Ni4IrB3 (space group I4/mcm, tetragonal), (103) slab, spin polarisation off; r²SCAN; surface energy γ 1.91 J/m²
Ba3Pd8Hg (space group R3m, rhombohedral), (0001) slab; r²SCAN; surface energy γ 0.86 J/m²
HfZr2S (space group P4_2/n, tetragonal), (211) slab; r²SCAN; surface energy γ 1.49 J/m²
Sc5O2N3 (space group R-3m, rhombohedral), (10-17) slab; r²SCAN; surface energy γ 1.62 J/m²